At the r²SCAN level, MoFe4Au (space group F-43m) (-2% biaxial strain in the (001) plane) (remark: doubtful) shows a density of states within about 0.2 eV of the Fermi level of 0.703 states/eV per atom, a spin polarisation near the Fermi level of -17.85 %, a largest spin moment on one atom of 2.470 μB, an energy relative to the unstrained cell of 9.378 meV/atom and a mean in-plane stress, positive in tension of -5.839 GPa.